First-principles data

| compound | symmetry | system | method | volume [Å³ per atom] |
|---|---|---|---|---|
| W8Sb16O47Se | P1, no. 1 | - | r²SCANh | 14.6 |
| PbCu16Mg8Si7Se24S8 | Cm, no. 8 | - | r²SCANh | 21.4 |
| MnFe2Si3 | Cmmm | - | r2SCAN meta-GGA | 10.3 |
| CuCo2O3(OH) | P2_1/m, no. 11 | spin-unpolarized | r²SCAN+U | 8.8 |
| Ir5Be3Si2 | I4/m, no. 87 | - | r2SCAN meta-GGA | 11.6 |
| Cs8(N3)7(OH) | Pmm2, no. 25 | - | r2SCAN meta-GGA | 22.5 |
| SrCa2Cd2As2Se2 | R-3m, no. 166 | - | r2SCAN meta-GGA | 26.1 |
| AgIn17Sb6S36 | Pm, no. 6 | - | HSEsol | 22.9 |